Computed values

We ran DFT (PBEsol) on V(O)^{0} in zirconium aluminum oxide (Zr6AlO) [R-3] (32-atom cell, from the pure elements) and found that its formation enthalpy is 5.61 eV.

We ran DFT-LDA on Zn(W)^{0} in HfWZn4 intermetallic [F-43m] (24-atom cell, from the pure elements) (remark: doubtful: it includes the strain energy of another functional's geometry) and found that its formation enthalpy is -0.39 eV.

When La(Sr)^{0} in Sr2LaCu9 intermetallic [C2/m] (36-atom cell, from the pure elements) is calculated with optPBE-vdW (remark: doubtful: it includes the strain energy of another functional's geometry), the formation enthalpy is -0.28 eV.

We ran r2SCAN+SOC on H(i)^{0} in titanium tungsten germanide (Ti2WGe2) [P4/mbm] (30-atom cell, from the pure elements) (remark: doubtful: it includes the strain energy of another functional's geometry) and found that its formation enthalpy is -0.29 eV.

When W(Mo)^{0} in tungsten molybdenum selenide (WMoSe4) [R3m] (24-atom cell, from the pure elements) is calculated with rVV10, the formation enthalpy is 0.39 eV.

When a neutral Ir vacancy (site 1 of 3) in La2Ir4CuGa3 [P-4m2] (30-atom cell, from the pure elements) is calculated with SG4 (remark: doubtful: it includes the strain energy of another functional's geometry), the formation enthalpy is 1.53 eV.

When V(Te)^{0} (next to 2 Nb and 3 Te) in a sheet of NbGeTe4 (36-atom cell, from the pure elements) is calculated with DFT (PBEsol) (remark: doubtful: the cells may differ in a second way, such as a distortion that only some of them made, so their differences needn't come from the stated change), the formation enthalpy is 0.98 eV.

When In(Rh)^{0} in Ca2RhIn3 intermetallic [R-3m] (24-atom cell, from the pure elements) is calculated with OFR2 (remark: doubtful: it includes the strain energy of another functional's geometry), the formation enthalpy is 0.31 eV.